Computed values

* monoclinic AlGaSSe2 (Cc), (001) in-plane biaxial strain of -1.5%: PBEsol lowest optical phonon frequency at Γ (imaginary shown as negative) 61.67 cm^-1
* rhombohedral AgBa2Cu (R3m), -3% equibiaxial strain in (11-20), other strain components zero: MACE-MPA-0 (machine-learned potential) lowest optical phonon frequency at Γ (imaginary shown as negative) 51.49 cm^-1
* orthorhombic ordered Cs0.75Rb0.25Br (Cmmm): PET-OMAD-S+D3(BJ) (machine-learned potential) lowest optical phonon frequency at Γ (imaginary shown as negative) 19.83 cm^-1
* rhombohedral NiTe (R3m), same cell size and shape as PdTe: MACE-MPA-0 (machine-learned potential) lowest optical phonon frequency at Γ (imaginary shown as negative) 67.41 cm^-1
* tetragonal CoSi3Ta8 (P422): PBEsol lowest optical phonon frequency at Γ (imaginary shown as negative) 97.33 cm^-1
* hexagonal PdS2Ti (P-6m2): HSE06 lowest optical phonon frequency at Γ (imaginary shown as negative) 90.61 cm^-1
* tetragonal Mn2Zr (I4/mmm), same cell size and shape as VMn2: r²SCAN lowest optical phonon frequency at Γ (imaginary shown as negative) 209.5 cm^-1
* tetragonal AsB3N2 (I-4m2): PBEsol lowest optical phonon frequency at Γ (imaginary shown as negative) 255.0 cm^-1, mean phonon thermal conductivity κph at a temperature of 300 K 113.6 W m⁻¹ K⁻¹, lattice thermal conductivity perpendicular to the c axis at 300 K 137.0 W m⁻¹ K⁻¹, average lattice thermal conductivity of the isotopically pure crystal at 300 K 118.2 W m⁻¹ K⁻¹
* monoclinic CFSr (C2/m): SOGGA11 lowest optical phonon frequency at Γ (imaginary shown as negative) 58.80 cm^-1, mean electronic dielectric constant ε∞ 2.498, long-wavelength index of refraction (isotropic average) 1.581
* tetragonal ordered Ba0.5Sr0.5Cu (P4/mmm): PBEsol lowest optical phonon frequency at Γ (imaginary shown as negative) 54.24 cm^-1, basal-plane ρe-ph at 300 K 32.77 μΩ·cm, phonon resistivity ρph parallel to c at T = 300 K 35.41 μΩ·cm, electron-phonon coupling parameter 0.579, electron mean free path λ (300 K) 4.253 nm
* MoCu2Au2 (P-3m1): r²SCAN lowest optical phonon frequency at Γ (imaginary shown as negative) 26.89 cm^-1
* tetragonal AuH5Rb2 (I4mm), +3.6% equibiaxial strain in (001), other strain components zero: PET-MAD-S 1.6+D3(BJ) (machine-learned potential) lowest optical phonon frequency at Γ (imaginary shown as negative) 69.65 cm^-1
* tetragonal Au2NbV (P4/mmm), +1.5% equibiaxial strain in (110), other strain components zero: r²SCAN lowest optical phonon frequency at Γ (imaginary shown as negative) 66.62 cm^-1
* trigonal Ga2N2NbSn3 (P3m1): r²SCAN lowest optical phonon frequency at Γ (imaginary shown as negative) -55.35 cm^-1
* tetragonal ordered Mg0.5Zn0.5Se0.25Te0.75 (P-4m2): HSE06 lowest optical phonon frequency at Γ (imaginary shown as negative) 43.79 cm^-1
* orthorhombic GaMgTiZn (Pmmm): HISS lowest optical phonon frequency at Γ (imaginary shown as negative) 137.5 cm^-1
* cubic Au3Te4V (P-43m), same cell size and shape as Ag3VTe4: HISS lowest optical phonon frequency at Γ (imaginary shown as negative) 36.21 cm^-1
* Rb4HCl2Br (P2/m): PET-OMAD-S+D3(BJ) (machine-learned potential) lowest optical phonon frequency at Γ (imaginary shown as negative) 33.35 cm^-1
* rhombohedral AlAsB3Sb3 (R3m): PBEsol lowest optical phonon frequency at Γ (imaginary shown as negative) 45.40 cm^-1
* Sc3HfAl2C2 (P3m1): SevenNet-l3i5 (machine-learned potential) lowest optical phonon frequency at Γ (imaginary shown as negative) 62.21 cm^-1
* trigonal Hf2SSe5Zr (P3m1): rVV10 lowest optical phonon frequency at Γ (imaginary shown as negative) 18.14 cm^-1
* monoclinic ordered In0.4Ga0.6As0.8Sb0.2 (Cm): MACE-MPA-0 (machine-learned potential) lowest optical phonon frequency at Γ (imaginary shown as negative) 48.77 cm^-1
* C54-Si2Ti, [100] axis strained uniaxially by +1.2%: MACE-MPA-0 (machine-learned potential) lowest optical phonon frequency at Γ (imaginary shown as negative) 180.2 cm^-1
* Na2H2S (C2/c): r²SCAN lowest optical phonon frequency at Γ (imaginary shown as negative) 88.04 cm^-1, mean electronic dielectric constant ε∞ 3.335, long-wavelength index of refraction (isotropic average) 1.826